crystal & space group & theory & magnetization M [μB/atom] \\
\hline
orthorhombic PNCl$_{2}$ & Pna2$_{1}$, orthorhombic & rev-vdW-DF2 & 0.00 \\
P4O4S6 & P-421c & r2SCAN+D4 & 0.00 \\
triclinic SrPbP$_{2}$Se$_{6}$ & P-1, triclinic & r2SCAN+rVV10 & 0.00 \\
hexagonal LuHCl$_{2}$ & P6$_{3}$/mmc, hexagonal & rev-vdW-DF2 & 0.00 \\
triclinic TlSi$_{2}$BTe$_{6}$ & P1, triclinic & HSEsol & 0.00 \\
tetragonal AlSb$_{2}$O$_{6}$ & P4$_{2}$/mnm, tetragonal & DFT (r2SCAN) & 0.00 \\
Cd5I8Br2 & I-4 & DFT (PBE) & 0.00 \\
PbCu2SiS4 & P3121 & r2SCAN+rVV10 & 0.00 \\
BaPtTe & P63mc & DFT (PBE) & 0.00 \\
monoclinic K$_{2}$Cu$_{2}$Cd(CN)$_{6}$ & Cm, monoclinic & DFT (r2SCAN) & 0.00 \\
monoclinic LiAgO$_{2}$ & P2$_{1}$/m, monoclinic & r2SCAN+rVV10 & 0.00 \\
monoclinic MgCN$_{2}$ & C2/m, monoclinic & DFT (r2SCAN) & 0.00 \\